{"formula": "Co3PdMn4", "sg": "Im-3m", "xc": "DFT-PBEsol", "lowest Γ-point phonon frequency excluding acoustic modes (imaginary reported as negative) [cm-1]": 140.7}